First-principles data

Formula; Symmetry; System; Functional; Remark; Result
MgZrO3; R-3; interstitial Na; r²SCAN, against HSE06's band edges; -; "donor energy level below the bottom of the conduction band 0.97 eV; trap depth of the deepest defect level, relative to the nearest band edge 0.97 eV"
MgBeTe2; I-42d; Zn_i; r²SCAN+rVV10, against HSE06's band edges; -; "donor energy level below the bottom of the conduction band 1.45 eV; trap depth of the deepest defect level, relative to the nearest band edge 1.40 eV"
B4C; Cm; Co_B; r²SCAN, against HSE06's band edges; -; "donor energy level below the bottom of the conduction band 2.80 eV; defect acceptor level above the valence band edge 2.34 eV; trap depth of the deepest defect level, relative to the nearest band edge 1.46 eV"
bromellite (BeO); -; C_i; r²SCAN, against HSE06's band edges; -; "donor energy level below the bottom of the conduction band 5.33 eV; defect acceptor level above the valence band edge 5.58 eV; trap depth of the deepest defect level, relative to the nearest band edge 4.24 eV"
AlS; R3m; P_i; r²SCAN+rVV10, against HSE06's band edges; -; "donor energy level below the bottom of the conduction band 0.94 eV; defect acceptor level above the valence band edge 1.39 eV; trap depth of the deepest defect level, relative to the nearest band edge 0.94 eV"
ordered CdSe0.75S0.25; Pmn21; Na_i; a hydrogen-like model (on r²SCAN's band mass); a hydrogen-like estimate; "donor energy level below the bottom of the conduction band 0.02 eV; trap depth of the deepest defect level, relative to the nearest band edge 0.02 eV"
Y2Mo3O12; Pba2; Sn_Mo; r²SCAN, against HSE06's band edges; -; "donor energy level below the bottom of the conduction band 2.91 eV; defect acceptor level above the valence band edge 2.12 eV"
Sr9Sn3O2; P-3m1; interstitial Cu; a hydrogen-like model (on r²SCAN's band mass); a hydrogen-like estimate; "donor energy level below the bottom of the conduction band 0.00 eV; trap depth of the deepest defect level, relative to the nearest band edge 0.00 eV"
CdZnSn2Sb4; I-4; interstitial Al; a hydrogen-like model (on r²SCAN+rVV10's band mass); a hydrogen-like estimate; "donor energy level below the bottom of the conduction band 0.00 eV; trap depth of the deepest defect level, relative to the nearest band edge 0.00 eV"
InAsSe3; Cmc21; S_i; r²SCAN+rVV10, against HSE06's band edges; -; "donor energy level below the bottom of the conduction band 1.05 eV; trap depth of the deepest defect level, relative to the nearest band edge 0.17 eV"
Sr2Ga2O5; Pbca; interstitial N; r²SCAN, against HSE06's band edges; -; "donor energy level below the bottom of the conduction band 2.57 eV; defect acceptor level above the valence band edge 3.01 eV; trap depth of the deepest defect level, relative to the nearest band edge 2.25 eV"
Mg2GaSbN4; Pmn21; interstitial Na; a hydrogen-like model (on r²SCAN's band mass); a hydrogen-like estimate; "donor energy level below the bottom of the conduction band 0.03 eV; trap depth of the deepest defect level, relative to the nearest band edge 0.03 eV"